DFT results

## (2×1)-reconstructed Si(100) surface with each dimer atom capped by one F, Cl atom (bonded to Al; Cl-Al 2.07 Å) of intact adsorbed AlCl3, adsorption density 0.85 nm⁻²
HSE06 ΔSCF on r2SCAN+rVV10 geometries results
remark: its lab check passed, but had no case like this; at best metastable, as a reacted form is lower
Cl 2p3/2 binding energy (referenced to the vacuum level of the adsorbate-free surface, calibrated to one measured line): 205.16 eV

## Ru(cymene)(chd) adsorbed on Ru(10-15) precovered with 5.9 NH per nm², 1.69 nm² cell, chd: 1,3-cyclohexadiene, cymene: p-cymene
rev-vdW-DF2 results
remark: this method missed its lab check on clean surfaces; the layer rearranges into a higher form than its reference, and a lower one may exist; an adsorbate's ring lies on the surface, and has nearly left its metal; an adsorbed state may be short-lived; the search may have missed a lower arrangement of the layer
ΔE_ads (negative for stable adsorption): -2.36 eV
change in adsorption energy relative to the clean surface (positive = weaker binding): 3.31 eV